Compound  Space group  Case  Theory  HSE06+G0W0 band gap [eV]  Smallest same-spin direct gap from G0W0 on top of HSE06 [eV]  Energy separation between spin-up and spin-down conduction band minima from one-shot GW on HSE06 [eV]  VBM exchange splitting ΔE$_{ex}$ (G₀W₀/HSE06) [eV]
cubic perovskite AgNiF3  Pm-3m  start: HSE06  G₀W₀@HSE06  5.01  5.06  0.00  0.00